Computed values

Compound, Case, Functional, Remark, Thermochemical threshold energy at 0 K [eV]
"the gas-phase dissociative ionization e⁻ + Ru(C4H6)(CO)2 → Ru(CO)2⁺ + 1,3-C4H6 + 2 e⁻", ligand: butadiene, B2GP-PLYP-D3(BJ)//ωB97X-D3(BJ), not checked against measurements, 10.61
CHI⁺ formation from gas-phase CHBrI (e⁻ + CHBrI → CHI⁺ + Br + 2e⁻), -, r²SCAN-D4//ωB97X-D3(BJ), not checked against measurements, 11.75
reaction HfCl₄(AsH₃)(g) + e⁻ → HfCl₃(AsH₃)⁻(g) + Cl(g), -, PBE0-D3(BJ)//ωB97X-D3(BJ), not checked against measurements; a ground state's spin is unsure, 4.07
gas-phase dissociative ionization e⁻ + MoO(Me-amd)2 → Mo(Me-amd)2 + O⁺ + 2 e⁻, "Me-amd: N,N'-dimethylacetamidinato", r²SCAN-D4//ωB97X-D3(BJ), not checked against measurements, 20.76
the gas-phase ion-pair formation e⁻ + AsClBr → AsBr⁺ + Cl⁻ + e⁻, -, PBE0-D3(BJ)//ωB97X-D3(BJ), not checked against measurements, 8.44
polar dissociation of an isolated SiHF₂I molecule to SiHFI⁺ and F⁻ by electron impact, -, ωB97M-V//ωB97X-D3(BJ), not checked against measurements, 11.00
formation of a rearranged AsH(SiH₃)⁺ ion via e⁻ + AsH₂(SiH₃) → AsH(SiH₃)⁺ + H + 2e⁻ in the gas phase, -, r²SCAN-D4//ωB97X-D3(BJ), not checked against measurements, 11.16
polar dissociation of an isolated SbOF₂ molecule to SbOF⁺ and F⁻ by electron impact, -, CCSD(T)//ωB97X-D3(BJ), not checked against measurements, 10.04
gas-phase dissociative electron attachment e⁻ + SnHEt → SnH + C2H5⁻, -, B2GP-PLYP-D3(BJ)//ωB97X-D3(BJ), not checked against measurements, 2.44
gas-phase dissociative electron attachment e⁻ + Zn(SiMe3) → Zn + SiMe3⁻, -, ωB97M-V//ωB97X-D3(BJ), not checked against measurements, -0.32
loss of F⁻ from TeOF₃ on gas-phase electron attachment to leave neutral TeOF₂, -, PBE0-D3(BJ)//ωB97X-D3(BJ), not checked against measurements, -1.31
gas-phase dissociative ionization e⁻ + WO(OMe)2 → WO(OMe)⁺ + OCH3 + 2 e⁻, -, ωB97M-V//ωB97X-D3(BJ), not checked against measurements; a ground state's spin is unsure, 12.66
loss of Cl⁻ from WF₂Cl₄ on gas-phase electron attachment to leave neutral WF₂Cl₃, -, r²SCAN-D4//ωB97X-D3(BJ), not checked against measurements, -0.81
the gas-phase dissociative ionization e⁻ + P(OH)2 → P(OH)⁺ + OH + 2 e⁻, -, CCSD(T)//ωB97X-D3(BJ), not checked against measurements, 12.47
gas-phase dissociative electron attachment e⁻ + Si(nPr)F3 → Si(nPr)F2⁻ + F, -, B2GP-PLYP-D3(BJ)//ωB97X-D3(BJ), not checked against measurements, 5.44
electron-induced ion-pair dissociation of gaseous W(CO)₂(NO) into CO⁺ and W(CO)(NO)⁻, -, PBE0-D3(BJ)//ωB97X-D3(BJ), not checked against measurements, 14.42
gas-phase dissociative ionization e⁻ + ZnEt(NMe2) → Zn(NMe2)⁺ + C2H5 + 2 e⁻, -, PBE0-D3(BJ)//ωB97X-D3(BJ), not checked against measurements, 9.99
reaction BrNO(g) + e⁻ → NO⁻(g) + Br(g), -, B2GP-PLYP-D3(BJ)//ωB97X-D3(BJ), not checked against measurements, 1.00
reaction HfCl₂(NH₃)(g) + e⁻ → HfCl(NH₃)⁻(g) + Cl(g), -, ωB97M-V//ωB97X-D3(BJ), not checked against measurements; spin-contaminated; a ground state's spin is unsure, 4.86
"dissociative electron ionisation of an isolated SnF₂Br₂ molecule giving neutral SnFBr₂, F⁺ and 2 outgoing electrons", -, B2GP-PLYP-D3(BJ)//ωB97X-D3(BJ), not checked against measurements, 21.86
loss of Br⁻ from SiBr₂ on gas-phase electron attachment to leave neutral SiBr, -, r²SCAN-D4//ωB97X-D3(BJ), not checked against measurements, 0.40
gas-phase dissociative electron attachment e⁻ + Nb(O)Me3 → Nb(O)Me2⁻ + CH3, -, r²SCAN-D4//ωB97X-D3(BJ), not checked against measurements; a ground state's spin is unsure, 2.05
gas-phase dissociative electron attachment e⁻ + BMe2(OH) → BMe(OH) + CH3⁻, -, CCSD(T)//ωB97X-D3(BJ), not checked against measurements, 4.33
gas-phase EI fragmentation pathway SiCl₃(OSiH₃) + e⁻ → [SiCl₃]⁺ + SiH₃O + 2e⁻, -, CCSD(T)//ωB97X-D3(BJ), not checked against measurements, 13.73